| compound | space group | case | theory | Bader charge of the C atom (defect charge +2) [e] | Bader charge of the C atom (defect charge +1) [e] | Bader charge of the C atom (defect charge 0) [e] | Bader charge of the C atom (defect charge -1) [e] | Bader charge of the C atom (defect charge -2) [e] | Bader charge of the C atom (defect charge -3) [e] |
|---|---|---|---|---|---|---|---|---|---|
| ordered Mg0.75Cd0.25Te | P-43m | point defect C_Mg, an ordered alloy | r2SCAN+rVV10 | -0.82 | -0.65 | -0.45 | -1.10 | -1.41 | -1.59 |